Calculated properties

When the (001) surface of YRh4Ge2 [P42/mnm] (7.7 Å film) is calculated with HISS, the calculated bandgap energy is 0.00 eV.
When a (001) slab of TiNiSi-type SnPdLa (7.9 Å film) is calculated with optB88-vdW, the calculated bandgap energy is 0.00 eV.
We ran hybrid DFT (HSE06) on Sc₂Se (scandium selenide) [I4/mmm] and found that its calculated bandgap energy is 0.00 eV.
We ran TM on Pb3Sn2SeTe4 [Imm2] and found that its calculated bandgap energy is 0.31 eV.